1. La2Zr2O7 pyrochlore, biaxially strained by +1% in the (001) plane: r²SCAN direction-averaged hole mass mh (harmonic mean) 0.839 mₑ, total energy per atom referenced to zero strain 2.694 meV atom⁻¹, avg. in-plane stress (+ = tension) 2.966 GPa
2. iron indium tin antimonide (Fe6In2SnSb) (P-6m2, hexagonal), spin polarization neglected: optB88-vdW (remark: doubtful: it includes the strain energy of another functional's geometry) ΔE relative to the FM-initialized calculation 443.2 meV per Fe atom